Calculated properties

With optB86b-vdW, we obtain for a parallel bilayer of BN midway between Ab Bc and Ab Ca stacking (under a vertical pressure of 1 GPa, sites lettered from the bottom, anions in capitals) (remark: not checked against measurements; sensitive to the choice of valence shells) an energy (enthalpy) relative to Ab Bc stacking of 5.70 meV per unit cell and an interlayer spacing between the facing atomic planes of 3.220 Å.